{"compound": "monoclinic hafnium(IV) oxide", "space_group": "P2_1/c", "system": "aluminum substitutional on hafnium paired with the hydrogen interstitial, spin-polarized, total moment 1 μB at charge state -1 and 0 μB at charge state -2, not the lowest-energy structure but a metastable one at charge state -1", "method": "HSE06 hybrid DFT", "remark": "one charge is never the lowest (negative U); it has rearranged away from the named sites; one vibration describes it poorly; the host also self-traps holes; from an extrapolated curve; such barriers missed their lab check, and real ones can be far lower", "classical hole trapping barrier from configuration-coordinate potential energy curves, defect charge -2 before capture [eV]": 0.38}
{"compound": "elemental silicon", "system": "substitutional tungsten impurity, N↑ − N↓ equivalent to 2 μB at q = 0 and 1 μB at q = -1", "method": "HSE06 hybrid DFT", "remark": "such barriers missed their lab check, and real ones can be far lower", "classical electron capture barrier at charge 0 from the configuration coordinate diagram [eV]": 0.00, "Eb (Marcus), electron capture, q = 0 [eV]": 0.00}
{"compound": "beta-Si3N4", "space_group": "P63/m", "system": "Se on N's site, on the N site with 3 Si neighbours at a mean 1.73 Å, net spin 0 μB at charge +1 and 1 μB at charge 0, in a metastable form at charge +1", "method": "HISS", "remark": "one charge is never the lowest (negative U); one vibration describes it poorly; from an extrapolated curve; such barriers missed their lab check, and real ones can be far lower", "classical electron capture barrier at charge +1 from the configuration coordinate diagram [eV]": 0.00, "Eb (Marcus), electron capture, q = +1 [eV]": 0.01, "hole capture barrier from Marcus theory (initial charge state 0) [eV]": 0.45}
{"compound": "α-quartz SiO2", "space_group": "P3221", "system": "Hf on Si's site next to interstitial H, net spin 1 μB at charge 0 and 0 μB at charge -1, in a metastable form at charge -1", "method": "HISS", "remark": "one charge is never the lowest (negative U); one vibration describes it poorly; such barriers missed their lab check, and real ones can be far lower", "classical electron capture barrier at charge 0 from the configuration coordinate diagram [eV]": 0.54, "Eb (Marcus), electron capture, q = 0 [eV]": 0.34, "hole capture barrier from Marcus theory (initial charge state -1) [eV]": 1.02}
{"compound": "4H-carborundum", "space_group": "P6_3mc", "system": "fluorine substitutional on carbon paired with a vacancy on the silicon sublattice, Si on h and C on k, m = 1 μB at charge -2, m = 0 μB at charge -3, q = -3 in a metastable configuration", "method": "r2SCAN meta-GGA", "remark": "such barriers missed their lab check, and real ones can be far lower", "classical electron capture barrier at charge -2 from the configuration coordinate diagram [eV]": 0.05, "Eb (Marcus), electron capture, q = -2 [eV]": 0.04}
{"compound": "β-gallium sesquioxide", "space_group": "C2/m", "system": "chromium substitutional on gallium, Ga site with O coordination number 4 and average bond distance 1.84 Å, supercell moment 1 μB for charge +2, 2 μB for charge +1, metastable atomic arrangement for charge +1", "method": "HSE06 hybrid DFT", "remark": "such barriers missed their lab check, and real ones can be far lower", "classical electron capture barrier at charge +2 from the configuration coordinate diagram [eV]": 0.73, "Eb (Marcus), electron capture, q = +2 [eV]": 0.83}